| Compound | Symmetry | System | Functional | Remark | Result |
|---|---|---|---|---|---|
| Ti6Ni7Al16 | Fm-3m | - | BEEF-vdW | - | electronic DOS in a window of about ±0.4 eV centered on the Fermi energy 0.442 states/eV per atom |
| Co3Si | P63/mmc | Be substituting for Si, 1 in 6 | OFR2 | doubtful: the cells may be in different spin or electronic states, so their differences needn't come from the stated change | electronic DOS in a window of about ±0.4 eV centered on the Fermi energy 1.170 states/eV per atom; M<sub>tot</sub> per cell 20.94 Bohr magnetons |
| BeCu2SiTe4 | I-42m | Zn substituting for Cu, 1 in 8 | r²SCAN | - | length of lattice vector a 5.864 Å; length of lattice vector c 11.86 Å; average of the 4 shortest interatomic distances from the doping site 2.622 Å; per-atom volume change ΔV/V<sub>0</sub> 1.492 % |
| Br2 I2 Pt1 | C2/m | - | HSE06+D3(BJ) | - | calculated max. energy gap near E<sub>F</sub> 0.913 eV; calculated gap between the highest occupied and lowest unoccupied levels 0.913 eV |
| cesium tin mercury telluride Cs<sub>2</sub>SnHg<sub>2</sub>Te<sub>4</sub> | C2/m | (1 0 0) facet, 8.1 Å film | HISS+SOC | - | ionisation energy 4.9 eV |
| barium indium telluride Ba<sub>2</sub>InTe<sub>4</sub> | P2<sub>1</sub>/m | La<sub>Ba</sub> (11-fold site), 1 in 8 | r²SCAN | doubtful | energy of substitution 0.3 eV |
| Ca-Zn-Al compound Ca<sub>4</sub>ZnAl | P4/mmm | (1 1 0) facet, 7.8 Å film | HSE06 | - | calculated energy gap 0.0 eV |
| MoCr8 | I4/mmm | (101) surface, 5.4 Å film | LDA | - | work function φ 3.9 eV |
| Zr-Tl-Ga compound ZrTl<sub>2</sub>Ga | Fmmm | - | rev-vdW-DF2 | - | electronic DOS in a window of about ±0.4 eV centered on the Fermi energy 0.379 states/eV per atom |
| barium aluminum selenide BaAl<sub>2</sub>Se<sub>4</sub> | Cccm | - | PET-MAD-S 1.6 (machine-learned potential) | - | Hill-averaged shear modulus G<sub>H</sub> 18.28 GPa; Young's modulus (Voigt–Reuss–Hill average) 45.71 GPa; isotropic Poisson ratio (VRH) 0.250; longitudinal wave velocity of the polycrystalline aggregate 3.650 km/s; transverse sound velocity v<sub>t</sub> of the polycrystalline aggregate 2.107 km/s; Debye temperature Θ<sub>D</sub> from the average sound velocity 226.1 K |
| zirconium vanadium silicide Zr<sub>2</sub>VSi<sub>2</sub> | P4/mbm | (1 0 0) facet, 13.3 Å film | SOGGA | doubtful: it includes the strain energy of another functional's geometry | specific surface energy 2.8 J/m² |
| Ti-Pd compound TiPd<sub>2</sub> | I4/mmm | - | LDA | - | electronic DOS in a window of about ±0.2 eV centered on the Fermi energy 0.698 states/eV per atom; average Fermi velocity 3.257 10⁵ m/s |
| Hf2Zn3 | Cmcm | (001) surface, 4.2 Å film | PBEsol | - | electronic DOS in a window of about ±0.2 eV centered on the Fermi energy 1.249 states/eV per atom |
| tsumoite (BiTe) | - | Y<sub>Bi</sub> (site 3 of 3), 1 in 18 | LDA | doubtful: it includes the strain energy of another functional's geometry | energy of substitution -0.5 eV |
| WMo3SSe7 | P3m1 | neutral Mo-on-Se antisite (site 3 of 7), 36-atom cell | rVV10 | - | M<sub>tot</sub> per cell 2 Bohr magnetons; maximum atom-resolved spin moment 1.332 Bohr magnetons |
| Ba2 S2 Se2 Ta1 | I4/mmm | - | PET-MAD-S 1.6 (machine-learned potential) | - | V/N 27 Å3/atom |